Simulation summary

Within HSE06 hybrid DFT, BaLaPd2P2 (P-3m1) (at 1.5 GPa) is found to have a DOS within ~0.2 eV of E$_{F}$ of 0.209 states/eV per atom.
Within DFT (PBEsol), CsCl-type cobalt monosilicide (Pm$\bar{3}$m) is found to have an atomic volume of 10 Å^3/atom.
Within HSE06 hybrid DFT, Pt$_{2}$TiGe$_{3}$ (Pm) is found to have a calculated bandgap energy of 0.0 eV.
AuBaAs (P$\bar{6}$m2) was studied in r2SCAN meta-GGA, where its atomic volume equals 28 Å^3/atom.
Within PET-OMAD-S (machine-learned potential), WSi$_{5}$C$_{6}$ (P3m1) is found to have a second-order elastic constant C$_{44}$ of 83.29 GPa, a Hill-averaged Poisson ratio of 0.266, a polycrystalline longitudinal sound velocity of 8.612 km/s, a polycrystalline shear wave velocity of 4.862 km/s and an elastic Debye temperature θ$_{D}$ of 729.9 K.
Zr3ScAg4 (I4mm) was studied in OFR2, where its DOS within ~0.2 eV of E$_{F}$ equals 0.625 states/eV per atom.
Within DFT (PBEsol), Ga$_{2}$CuZr (P4/mmm) (1.5 GPa) is found to have an atomic volume of 15 Å^3/atom.
Within PET-OMat-S (machine-learned potential), Al$_{3}$In$_{3}$NP$_{5}$ (P3m1) is found to have a bulk elastic modulus of 76 GPa.
Within SCAN, PbBaSe$_{2}$ (P6$_{3}$/mmc) is found to have an atomic volume of 33 Å^3/atom.
Within r2SCAN meta-GGA, CuTi$_{3}$ (Pm$\bar{3}$n) (lattice fixed to that of Ti$_{3}$Au) is found to have a ⟨d$_{NN}$⟩ of 2.617 Å and a mean distance d$_{avg}$ of the 12 nearest atoms from the Cu site of 2.843 Å.
CuAu3Ag8 (C2/m) was studied in MACE-MPA-0 (machine-learned potential), where its atomic volume equals 18 Å^3/atom.
Within SCAN, PtPdTi$_{6}$ (Pm$\bar{3}$) (remark: doubtful: it includes the strain energy of another functional's geometry) is found to have a heat of formation of -0.6 eV per atom.
Within r2SCAN+rVV10, Mg3Ge2ZnO6 (Pm) is found to have an electron effective mass of 0.49 mₑ.
beta-MoSi2 (P6222) (+1.2% biaxial strain in the (10-10) plane) was studied in PET-OMat-S+D3(BJ) (machine-learned potential), where its strain energy E$_{s}$ equals 5.722 meV/atom and its avg. in-plane stress (+ = tension) equals 5.675 GPa.
Within optPBE-vdW, AgCu (P$\bar{3}$m1) is found to have a lowest optical phonon frequency at Γ (imaginary shown as negative) of 48.33 cm^-1.
Ni$_{2}$LaCaAs$_{2}$ (P$\bar{3}$m1) was studied in r2SCAN meta-GGA (remark: doubtful), where its phonon-limited electrical resistivity ρ$_{c}$ at 300 K equals 767.2 uOhm cm.